DFT results

crystal  symmetry  theory  result
SrPdSi  P-6m2  r2SCAN meta-GGA  mean atomic volume 24 Å^3/atom
C6H20N3O8P  P21  r2SCAN+rVV10 shifted to the HSE06 gap  n_∞ 1.58; high-frequency dielectric constant ε_∞ 2.49; refractive index n (λ = 589 nm) 1.59; long-wavelength birefringence 0.100; 589 nm birefringence 0.107; Abbe's number 56